single Mg adatom on clean TiC(100) by RPBE (remark: the same calculation in r2SCAN+rVV10 missed its lab check on metal adatoms) => adsorption energy from the free atom (negative if bound) -0.512 eV
polar orthorhombic (Pca21) HfO2 with In on 6.25% of the cation sites and compensating vacancies on 1.56% of the O sites, (001) film at -2% biaxial strain, one quasi-random Hf30In2O63 cell, lowest unconstrained path found for polarization reversal in 32 formula units by PBEsol (remark: not checked against measurements) => switching barrier 35.9 meV per formula unit
hydroxylated h-La<sub>2</sub>O<sub>3</sub>(0001) with 10.0 OH/nm², reaction O-H* + O-Ta(NMe2)4* → (O)2Ta(NMe2)3* + HNMe2 (later ligand exchange; following O-H* + Ta(NMe2)5 → O-Ta(NMe2)4* + HNMe2; the grafted Ta is bonded to one O of the surface), 1.20 nm² slab cell by HSE06-D3(BJ)//r2SCAN+rVV10 (remark: r2SCAN+rVV10 missed its lab check on barriers; the path ends above the lowest product, and the step's own rise may be far lower) => overall barrier (largest rise from any state to a later one, desorption included) 1.09 eV
α-quartz SiO2(10-10) with 7.6 vicinal silanols per nm², after adsorbing 6.1 HCl per nm², removal of one surface atom as H2O(g), lateral cell area of 1.31 nm² by HSE06//r2SCAN+rVV10 (remark: not checked against measurements; an upper bound) => removal energy (at the easiest site found, with any ligands taken from the surface) 0.73 eV
the aqueous conversion of [Hg(C2O4)2(H2O)2]²⁻ (distorted square pyramidal, singlet, ligand bound by 3 carboxyl O) to [Hg(C2O4)2]²⁻ (tetrahedral, singlet, ligand bound by 4 carboxyl O), balanced by liquid water; ligand, in any protonation state: oxalate by ωB97M-V/SMD//B3LYP-D4 with no outer waters (remark: not checked against measurements) => standard Gibbs energy change at 25 °C -17.6 kJ/mol
the reaction Rh(cyclo[CH2CHCHCHCHCH])(MeCp)* → Rh(MeCp)* + cyclo[CH2CHCHCHCHCH]* on Rh(111) by harmonic transition-state theory on RPBE//rev-vdW-DF2 (remark: an adsorbate's ring lies on the surface, and has nearly left its metal; the barrier may be too low, as DFT didn't follow the whole path; the barrier may be far too high, as the path may not begin at the reactant's lowest pose) => log10 of the forward rate constant in s⁻¹ (200 °C) 7.2, log10 of the forward rate constant in s⁻¹ (300 °C) 8.2, log10 of the forward rate constant in s⁻¹ (400 °C) 8.9
amorphous In-Ga oxide (In:Ga = 1:2), O atom (of a hydroxyl; neighbours In at 2.18 Å (which has 5 O), In at 2.21 Å (5 O); H at 0.970 Å; 0.97 Å from the defect) at interstitial H (charge -1; as a hydroxyl; nearest metals Ga at 2.3 Å, In at 2.5 Å, In at 2.5 Å, In at 2.8 Å and Ga at 3.1 Å) by r2SCAN (remark: not checked against measurements; a learned potential made the glass; metals trap two of the electrons, and in HSE06 such forms are almost never as stable as charge +1; includes a lasting rearrangement of the glass; without the cell's charged background, about 0.2 eV higher per unit of positive charge; with the core hole its sign may differ) => initial-state O 1s binding-energy shift (relative to its element's mean in the defect-free film) -0.13 eV, initial-state O 1s binding-energy shift (relative to the same atom without the defect) 0.60 eV
MgO (Fm-3m), Li-for-Mg substitution, charge +1, spin 1, about Cs symmetry, nucleus: O with 6 Mg at 2.06 to 2.13 Å, 2.95 Å from the atom with the most spin, mean of 2 alike by HSE06 (remark: HSE06, which gave the structure, may spread the hole too far) => isotropic ¹⁷O hyperfine coupling a -0.82 MHz, axial ¹⁷O hyperfine coupling b (A∥ = a + 2b) -3.00 MHz, quadrupole coupling eQVzz/h of ¹⁷O -0.79 MHz, field-gradient asymmetry η 0.44, net spin on the atom (in its Voronoi cell) 0.033 electrons, net s spin on the atom (in its PAW sphere) 0.001 electrons
interstitial O atom in the vicinity of the a-HfO<sub>2</sub>/a-InGaZnO<sub>4</sub> interface, a-InGaZnO<sub>4</sub>, 1.1 Å from interface 1, neighbours 1 Hf + 1 O + 1 Zn at q = +2, 2 In + 1 Zn at q = -2 by HSE06 (remark: one site in one model) => net spin moment (charge state +1) 1 μB, length of the O atom's shortest bond, to O (charge state +1) 1.298 Å, intrinsic atomic orbital (IAO) charge of the O atom (charge state +1) -0.19 e, largest Hirshfeld spin of one atom, on O (charge state +1) 0.55 μB
TiO<sub>2</sub>-terminated tetragonal SrTiO<sub>3</sub>(001), initially bare, with 0.8 O per nm² each replaced by 2 Br, lateral cell area of 1.21 nm² by r2SCAN+rVV10 (remark: from a provisional projection) => mean Br-Ti ICOHP (added Br bonded to 1 Ti) -4.06 eV, mean Br-Ti bond order ICOBI (added Br bonded to 1 Ti) 0.91
gaseous Hf(NiPr2)(OMe)3, name: (diisopropylamido)trimethoxohafnium by binary-encounter-Bethe (BEB) theory on G0W0 levels//ωB97X-D3(BJ) (remark: not checked against measurements) => total electron-impact ionization cross section at 8 eV 0.0526 Å², total electron-impact ionization cross section at 10 eV 0.454 Å², total electron-impact ionization cross section at 12 eV 1.86 Å², total electron-impact ionization cross section at 15 eV 5.64 Å², total electron-impact ionization cross section at 20 eV 14.5 Å², total electron-impact ionization cross section at 30 eV 27.1 Å²
MoP (P-6m2), dissolved Re, rich limits set by the pure elements or spontaneous vacancies, ignoring other compounds by r2SCAN (remark: this method missed its lab check) => equilibrium activation energy of diffusion by Mo vacancies, from its most stable site (Mo-rich) 6.27 eV, equilibrium activation energy of diffusion by Mo vacancies, from its most stable site (P-rich) 4.86 eV
reaction 2 Ni(Me-amd)2(g) + 3 SiH2I2(g) → Ni2Si(s) + 2 SiI3N(C(CH3)(NCH3))(CH3)(g) + 2 HMe-amd(g) + 2 H2(g), HMe-amd: N,N'-dimethylacetamidine, Me-amd: N,N'-dimethylacetamidinate by CCSD(T) with measured sublimation enthalpies and rev-vdW-DF2's formation energy of the solid => reaction enthalpy at 298 K -5.29 eV
cubic BN (F-43m) with O on 1.56% of the N sites (1.3×10²¹ cm⁻³), periodic array of neutral dopants, at the undoped r2SCAN lattice, no spin-orbit coupling by HSE06 on r2SCAN geometries (remark: this method missed its lab check; the mass is rough, as the band is strongly mixed) => optical effective mass of the electrons 0.412 m_e, unscreened plasma energy 2.11 eV
diamond (C), substitutional Ru dopant, charge state +1, S = 1/2, approximately D<sub>2d</sub> symmetry by DD-PBE0 on HSE06 geometries => net spin on all the C atoms 0.24 electrons, net spin on all the Ru atoms 0.76 electrons
zircon (ZrSiO<sub>4</sub>), missing Si atom, total spin moment of 1 μB in the -3 charge state and 0 μB in the -4 charge state by r2SCAN (remark: one charge is never the lowest (negative U); such barriers missed their lab check, and real ones can be far lower) => classical capture barrier from the configuration-coordinate curves (electron capture at charge -3) 0.52 eV, Marcus capture barrier (electron capture at charge -3) 0.81 eV